First-principles data

With DFT (LDA), we obtain for the (110) facet of cobalt nickel silicide (CoNiSi2) in Pmm2 (4.3 Å thick film) a net magnetic moment μ of 0.00 μ_B/atom.
With DFT-PBE, we obtain for PdNiAg2 in Pmmm a net magnetic moment μ of 0.11 μ_B/atom.
With revPBE, we obtain for the (11-20) surface of CoRhAl in P3m1 (6.7 Å film) a net magnetic moment μ of 0.50 μ_B/atom.
With DFT-PBE, we obtain for the (110) surface of CrTaO4 in I41md (4.7 Å film) a net magnetic moment μ of 0.50 μ_B/atom.
Calculations on niobium zirconium titanium oxide (Nb2ZrTiO8) in I4/mmm with DFT-PBE yield a net magnetic moment μ of 0.04 μ_B/atom.
With DFT-PBEsol, we obtain for a (110) film of NiPt (about 12 Å thick ({100} on the underlying cubic axes), with Cu for the outermost Pt) a net magnetic moment μ of 0.47 μ_B/atom.
With DFT-PBE, we obtain for the (100) facet of Ni-Fe compound Ni3Fe in I4/mmm (7.1 Å thick film) a net magnetic moment μ of 1.24 μ_B/atom.
Calculations on the (10-10) facet of α-cobalt (8.6 Å thick film) with DFT-PBE yield a net magnetic moment μ of 1.68 μ_B/atom.
Calculations on the (11-20) surface of TiCrSb2 in P-3m1 (8.1 Å film) with DFT-PBEsol yield a net magnetic moment μ of 0.75 μ_B/atom.
With DFT (LDA), we obtain for hafnium vanadium oxide (HfVO4) in P2_1 a net magnetic moment μ of 0.17 μ_B/atom.
Calculations on a sheet of H2NiO2 in P-3m1 (1 layer) with DFT-HSE06 yield a net magnetic moment μ of 0.40 μ_B/atom.
Measurements on GaMn3 (P63/mmc) find a saturation moment per atom of 0.015 μB (Ni3Sn type (D0_19), 0 K, from saturation magnetization). Calculations on hexagonal GaMn3 in P6_3/mmc with DFT-PBE (remark: not the ground state; doubtful: the run may have ended in a false, metastable or unconverged electronic or spin state) yield a net magnetic moment μ of 0.97 μ_B/atom.
Calculations on a (0001) film of Fe (about 10 Å thick, with Ni for the outermost Fe) with DFT-PBE (remark: doubtful) yield a net magnetic moment μ of 0.54 μ_B/atom.
Calculations on the (100) facet of Fe-Co-Ni compound FeCoNi in Imm2 (6.2 Å thick film) with DFT-PBE yield a net magnetic moment μ of 1.74 μ_B/atom.
With rSCAN, we obtain for a two-dimensional (2D) nanosheet of tolbachite (copper(II) chloride) (layer count 1) a net magnetic moment μ of 0.33 μ_B/atom.
Calculations on the (11-20) facet of Rh-Cu compound RhCu in P-6m2 (5.3 Å thick film) with DFT-PBE (remark: doubtful) yield a net magnetic moment μ of 0.45 μ_B/atom.
With DFT-PBE, we obtain for a (100)-oriented film of Pt-Ni compound Pt2Ni3 (approx. thickness: 8 Å, orientation: {211} (parent cubic basis), substitution: Pd for outermost Pt) a net magnetic moment μ of 0.61 μ_B/atom.
With DFT-PBE, we obtain for a (001)-oriented film of Co-Pd compound CoPd (approximately 9 Å thick, {311} in cubic notation) a net magnetic moment μ of 1.13 μ_B/atom.
With rev-vdW-DF2, we obtain for a two-dimensional (2D) nanosheet of manganese nickel selenide (MnNiSe2) in R3m (4-layer slab) a net magnetic moment μ of 0.80 μ_B/atom.
With DFT-r2SCAN, we obtain for the (110) facet of Mn-Fe-Pt-Co compound MnFePtCo in P4mm (6.1 Å thick film) a net magnetic moment μ of 2.33 μ_B/atom.
In experiments on BiCrO3 (C2/c), the saturation moment per atom is 0.01 μB (in a saturating field, approximate weak net moment of antiferromagnet, below 120 K). Calculations on BiCrO3 in R32 with DFT-PBE yield a net magnetic moment μ of 0.60 μ_B/atom.
With DFT-PBE, we obtain for the Fe-Pd-Sn compound FePdSn4 in I422 a net magnetic moment μ of 0.19 μ_B/atom.
Calculations on a (010)-oriented film of Fe-Co compound Fe3Co (approx. thickness: 8 Å, orientation: {110} (parent cubic basis), substitution: Pd for outermost Co) with DFT (LDA) yield a net magnetic moment μ of 2.21 μ_B/atom.
Calculations on hafnium zirconium vanadium sulfide (HfZrV2S8) in P1 with mBJ yield a net magnetic moment μ of 0.17 μ_B/atom.
Calculations on TiNi4SiO8 in F-43m with PBE+U yield a net magnetic moment μ of 0.57 μ_B/atom.
With DFT-PBEsol, we obtain for the (110) facet of Co-Pt-Pd compound Co2PtPd in Pmmm (6.5 Å thick film) a net magnetic moment μ of 1.19 μ_B/atom.
Calculations on VNiSi in F-43m with DFT-PBE yield a net magnetic moment μ of 0.31 μ_B/atom.
With DFT (LDA), we obtain for the (110) facet of Fe-Sn compound Fe3Sn in Fm-3m (4.2 Å thick film) a net magnetic moment μ of 1.74 μ_B/atom.
With RPBE, we obtain for a (0001) film of FeCo2 (about 12 Å thick ({111} on the underlying cubic axes)) a net magnetic moment μ of 1.97 μ_B/atom.
With r²SCAN+rVV10, we obtain for the (11-20) facet of vanadium monoselenide (VSe) in P6_3/mmc (5.5 Å thick film) (remark: not the ground state) a net magnetic moment μ of 0.26 μ_B/atom.
With WC, we obtain for Fe2Si in I4/mmm a net magnetic moment μ of 0.72 μ_B/atom.
Calculations on the (111) surface of GdPd3 in Pm-3m (7.1 Å film) with DFT-PBEsol yield a net magnetic moment μ of 1.76 μ_B/atom.